crystal & symmetry & functional & longitudinal speed of sound in a polycrystal [km/s] & transverse speed of sound in a polycrystal [km/s] & elastic Debye temperature [K] & experiment \\
\hline
Cs2SnH6 & Fm-3m & PET-OMat-S (machine-learned potential) & 2.275 & 1.266 & 152.8 & - \\
ScCu4Cd & F-43m & PET-OMAD-S (machine-learned potential) & 4.948 & 2.740 & 377.2 & - \\
rock-salt LiBr & - & DFT (PBEsol) & 3.868 & 2.291 & 279.3 & longitudinal speed of sound 3.62 km/s (298 K), transverse speed of sound 2.072 km/s (NaCl structure, polycrystal, derived from elastic constants and density, VRH average), Debye temperature 340 K (from measurements near half the Debye temperature) \\
TiFeO3 & Amm2 & DFT (PBEsol) & 7.288 & 3.321 & 495.4 & - \\
Na2LiRhH6 & Fm-3m & PET-OMAD-S (machine-learned potential) & 5.434 & 3.391 & 527.4 & - \\
Ca4Zn2Ni3Ru & Cm & DFT (PBEsol) & 4.733 & 2.495 & 312.7 & - \\
NbTiMo4 & Cmmm & DFT (PBEsol) & 6.288 & 3.330 & 443.1 & - \\
Sr2Pd2Au2Si3Ge & C2 & DFT (PBEsol) & 4.363 & 2.295 & 286.2 & - \\
Al3CuNi2 & Imma & DFT (PBEsol) & 6.704 & 3.755 & 515.9 & - \\
Ti3GaC & Pm-3m & PET-OMat-S (machine-learned potential) & 7.129 & 4.065 & 552.6 & - \\
Nb4CoIr3 & I4/mmm & DFT (PBEsol) & 5.410 & 2.728 & 368.0 & - \\
LiNbF6 & Fm-3m & SevenNet-l3i5+D3(BJ) (machine-learned potential) & 4.611 & 2.731 & 361.9 & - \\